Within Boltzmann equation in PET-MAD, on a structure that the potential relaxed and DFT didn't, ZnAl2Te4 [I-4, tetragonal] (temperature: 300) is found to have a directionally averaged lattice contribution to the thermal conductivity at 300 K (MLFF + BTE) of 6.63 W/(m·K), a phonon thermal conductivity in the direction of highest conductivity at 300 K from Boltzmann transport calculations with an ML potential of 7.06 W/(m·K), a smallest eigenvalue of κ_lat (ML potential, phonon BTE, T = 300 K) of 6.42 W/(m·K), a max/min LTC anisotropy at 300 K (MLIP-BTE) of 1.10, an orientation-averaged phonon thermal conductivity at 300 K excluding phonon-isotope scattering (BTE with MLIP force constants) of 6.87 W/(m·K) and a mean relative phonon linewidth at 300 K (BTE, machine-learning potential) of 0.71 %.
MgRh2O4 [Fd-3m] (temperature: 300) was studied in Boltzmann equation in PET-MAD, on a structure that the potential relaxed and DFT didn't, where its directionally averaged lattice contribution to the thermal conductivity at 300 K (MLFF + BTE) equals 52.47 W/(m·K), its phonon thermal conductivity in the direction of highest conductivity at 300 K from Boltzmann transport calculations with an ML potential equals 52.47 W/(m·K), its smallest eigenvalue of κ_lat (ML potential, phonon BTE, T = 300 K) equals 52.47 W/(m·K), its max/min LTC anisotropy at 300 K (MLIP-BTE) equals 1.00, its orientation-averaged phonon thermal conductivity at 300 K excluding phonon-isotope scattering (BTE with MLIP force constants) equals 52.74 W/(m·K) and its mean relative phonon linewidth at 300 K (BTE, machine-learning potential) equals 0.55 %.
TlHgO [C2/m] (temperature: 300) was studied in Boltzmann equation in PET-OMAD, on a structure that the potential relaxed and DFT didn't, where its directionally averaged lattice contribution to the thermal conductivity at 300 K (MLFF + BTE) equals 1.34 W/(m·K), its phonon thermal conductivity in the direction of highest conductivity at 300 K from Boltzmann transport calculations with an ML potential equals 2.48 W/(m·K), its smallest eigenvalue of κ_lat (ML potential, phonon BTE, T = 300 K) equals 0.56 W/(m·K), its max/min LTC anisotropy at 300 K (MLIP-BTE) equals 4.43, its orientation-averaged phonon thermal conductivity at 300 K excluding phonon-isotope scattering (BTE with MLIP force constants) equals 1.35 W/(m·K) and its mean relative phonon linewidth at 300 K (BTE, machine-learning potential) equals 4.80 %.